First-principles data

formula  space group  method  Reuss lower bound on the bulk modulus at T = 300 K from GGA-PBEsol [GPa]
CaPdTl  P-62m  PBEsol, Reuss's bound at 300 K  57
orthorhombic AgZnAl  Ama2  PBEsol, Reuss's bound at 300 K  89